{"formula": "diamond-cubic Ge", "sg": "Fd-3m", "case": "Al on Ge's site next to interstitial H, at the measured lattice, charge 0, Cs symmetry", "xc": "r2SCAN", "remark": "the cell may be too small", "bond length H-Ge (at the defect, 64-site cell, one k-point) [Å]": 1.599, "bond length Al-H (at the defect, 64-site cell, one k-point) [Å]": 1.688, "net spin moment [μB]": 0}